Simulation summary

When a Zn atom (bonded to 4 O; 2.80 Å from the defect) at interstitial H (charge +1; as a hydroxyl; nearest metals Zn at 2.4 Å, In at 2.6 Å, Zn at 2.6 Å, Zn at 2.8 Å and In at 2.9 Å) in a-InGaZnO4 at a low density of 5.24 g/cm³ is calculated with DFT-r2SCAN (remark: not checked against measurements; a learned potential made the glass; without the cell's charged background, about 0.2 eV higher per unit of positive charge; with the core hole its sign may differ), the initial-state Zn 1s binding-energy shift (relative to its element's mean in the defect-free film) is 0.08 eV and the initial-state Zn 1s binding-energy shift (relative to the same atom without the defect) is 0.17 eV.